Calculated properties

compound	space group	functional	result
SrNpBr₆	No. 148	r²SCAN+rVV10	Np spin moment magnitude (with SOC) 2.82 μB; total spin moment M_spin with spin–orbit coupling (SOC) 2.88 μB per formula unit
La3Y13O24	P1	r²SCAN	rate of change of the band gap with pressure 16.6 meV/GPa; calculated derivative of the band gap with respect to ln V -2.35 eV; calculated dE_g^dir/d ln V -3.30 eV; B 141 GPa
Ba₂SrGa₂As₄	No. 12	r²SCAN+rVV10 shifted to the HSE06 gap	refractive index (589 nm, 8° from c) 3.54; n_b(589 nm) 3.69; refractive index (589 nm, nearly ⊥ bc plane) 3.85
KRaY(BO₃)₂	No. 160	r²SCAN	non-SOC r2SCAN band gap 4.55 eV
LaFeO₄	No. 141	r²SCAN+U	d_NN(Fe–O) 1.71 Å; d_NN(La–O) 2.48 Å
Sc₄NiPt₂Ag	No. 166	r²SCAN	average Bader volume of Sc 10.7 Å3; average Bader volume of Ni 19.6 Å3; average Bader volume of Pt 28.4 Å3; average Bader volume of Ag 22.3 Å3
LaPtSiN	No. 129	r²SCAN	Re ε_r at 633 nm wavelength 5.6; imaginary part of the relative permittivity at 633 nm 7.7
Cs3Tb3PuS8	R-3m	r²SCAN+rVV10	Pu-site m_spin magnitude (incl. SOC, excl. 4f moments) 3.85 μB; net spin magnetic moment with spin-orbit coupling, excluding 4f moments 3.85 μB per formula unit